First-principles data

Q: What does r²SCAN give for Ru₂ThP₂ in I4/mmm?
A: The mean atomic volume is 17.0 Å3/atom.

Task: estimate the PBEsol, Reuss's bound at 300 K result for InPd₂Mg₂ in P4/mbm.
Answer: Reuss-averaged bulk modulus at 300 K (PBEsol) 71 GPa

Q: What does r2SCAN+rVV10 give for thallium(I) fluoride (TlF) in Pbcm?
A: The theoretical density is 9.07 g/cm3, the energy relative to the most stable decomposition products is -239 meV per atom and the cohesion energy is 3.51 eV/atom.
In the lab, it shows a density of 8.36 g/cm³ (orthorhombic) and a cohesive energy of 582 kJ/mol, or 3.02 eV per atom (heats of formation).

Task: estimate the r2SCAN+rVV10 result for ZnScSi in P6̄m2.
Answer: photon-energy span of the hyperbolic band 0.00 eV, CIE 1976 a,b chroma 1, CIE L* 75, CIE a* 0.00, color coordinate b* 1 and plasma energy (minimum over polarisation directions) 4.19 eV